First-principles data

ScAgGe, (10-10) surface slab, approximately 8 Å thick, indexed in the unit cell of the ordered structure by DFT (LDA) → electronic density of states near the Fermi level (within about 0.2 eV) 0.538 states/eV per atom
SnCN2H5I2Br (Pm) by DFT (LDA) → formation energy from the elements -0.6 eV atom⁻¹
InAl5Sb6 (C222), neutral Al-site vacancy (V_Al) (site 2 of 3), 24-atom simulation cell by HSEsol (remark: doubtful) → net μ_spin per cell 0.000 μ_B, largest local magnetic moment (spin contribution) 0.000 μ_B
RhNiAs (100) surface (P4/nmm), d_slab = 3.6 Å by DFT-r2SCAN → electronic density of states near the Fermi level (within about 0.2 eV) 0.757 states/eV per atom